Computed values

Formula; Symmetry; Method; Remark; Energy relative to the P41212 structure [meV/atom]
SnF2; Fm-3m, No. 225; DFT-LDA; doubtful: it includes the strain energy of another functional's geometry; 49.94
stishovite (SiO2); P4_2/mnm, No. 136; SevenNet-l3i5+D3(BJ) (machine-learned potential); -; 80.96
alpha-quartz GeO2; P3121; DFT (PBE); doubtful: it includes the strain energy of another functional's geometry; -0.06
CO2; P6422; DFT (PBE); -; 235.8
TeO2; P2_12_12_1, No. 19; DFT (PBEsol); -; 8.90